DFT results

Sn3NiO4, freestanding sheet
functional: PET-OMat-S (machine-learned potential)
remark: doubtful: the cell and its end members may not have kept one structure
mixing energy relative to isostructural SnO and NiO sheets: 2.889 meV/atom

SnNi3O4, freestanding sheet
functional: GGA-PBE
remark: doubtful: the cell and its end members may not have kept one structure
mixing energy relative to isostructural SnO and NiO sheets: -39.05 meV/atom